DFT results

Formula & Symmetry & Functional & Result \\
\hline
La$_3$PdPt$_2$Sn$_3$ & P-62m & r²SCAN & imaginary part of the interband dielectric function at 3 eV 13; imaginary part of the interband dielectric function at 5 eV 9.0 \\
Zn$_2$GaCr$_3$Se$_8$ & R-3m & r²SCAN shifted to the HSE06 gap & ordinary refractive index at 589 nm 3.89; real part of the refractive index for E ∥ c at 589 nm 4.01 \\
Sc$_4$MgIn$_5$ & P4/mmm & r²SCAN & mean atomic volume 22.3 Å3/atom \\
Co2Mn3Cr(PO4)6 & P1 & r²SCAN+U & modulus of rigidity (G) 52.1 GPa; Young modulus 140 GPa; lateral contraction ratio ν 0.34; theoretical density 3.58 g/cm^3; incompressibility K 148 GPa; universal elastic anisotropy index 1.5 \\
manganese tetrafluoroborate (Mn(BF$_4$)$_2$) & Pnma & r²SCAN+U & spacing between the uppermost valence band and the next one of like spin 0.00 eV \\
DyNiSn & Pnma & r²SCAN & density of states at the Fermi level 0.53 per eV per atom \\
Ba$_2$Au$_3$ZnBi$_4$ & P-4m2 & r²SCAN+rVV10 & plasma energy ħω_p 3.52 eV; rms electron group velocity at E$_F$ 7.57 ×10⁵ m/s; ρ$_0$ × λ 33.2 ×10⁻¹⁶ Ω m²; lowest free-carrier plasma energy 1.35 eV; Drude plasma energy (maximum over directions) 4.20 eV; ρ$_{0λ}$ along the best axis 24.0 ×10⁻¹⁶ Ω m² \\
C14H14N2O6Sn & C2/c & r²SCAN+rVV10 & tin 5p occupation number per atom 1.4; occupied Sn 5p band center relative to the valence band maximum -4.18 eV; carbon 2p occupation number per atom 2.7; occupied C 2p band center relative to the valence band maximum -4.73 eV; oxygen 2p occupation number per atom 4.7; occupied O 2p band center relative to the valence band maximum -3.68 eV \\
6H-Ba$_3$SrTa$_2$O$_9$ & - & r²SCAN & modulus of rigidity (G) 38.7 GPa; Young modulus 102 GPa; lateral contraction ratio ν 0.31; theoretical density 6.74 g/cm^3; incompressibility K 88.6 GPa; universal elastic anisotropy index 0.22 \\
YAg$_6$Al$_6$ & Immm & r²SCAN & ρλ along the worst axis 20.5 ×10⁻¹⁶ Ω m² \\
La6Mg2CO & Fm-3m & r²SCAN & mean atomic volume 28.4 Å3/atom \\
BaZrBi$_2$ & R-3m & r²SCAN+rVV10 & absolute value of eQV_zz/h at the zirconium nucleus 9.76 MHz; highest NQR transition frequency for Zr 2.93 MHz; V$_{zz}$ at the Bi nucleus -6.84 ×10²¹ V/m²; asymmetry parameter of the electric field gradient at Bi 0.00; absolute value of eQV_zz/h at the bismuth nucleus 69.8 MHz; highest NQR transition frequency for Bi 11.6 MHz \\